When CaMo2O5 (P21/m) (+3% (100) biaxial strain) is calculated with PET-MAD-S 1.6 (machine-learned potential), the lowest zone-center optical phonon frequency (negative if imaginary) is 94.94 cm-1.